DFT results

## SnGeTe₂ (space group Cm, No. 8), under biaxial strain of +2.25% in the (001) plane, other dimensions fixed
PBE results
strain-induced change in total energy: 6.325 meV/atom
average in-plane stress (σxx + σyy)/2 (tensile > 0): 1.373 GPa